DFT results

the fcc Ir(111) / 3.5 Cl atoms per nm² / fcc Ir(111) junction, listed from the bottom up, close-packed rows parallel, the two leads twinned
functional: LAK + Landauer transport
remark: the same calculation in r2SCAN missed its lab check on sharp joins of pure metals; an idealized interface
RA: 0.644 fΩ m²
1 − T̄ (T̄ = mean electron transmission probability): 54.5 %
conductance per area from the Landauer formula: 0.8466 ×10¹⁵ S/m²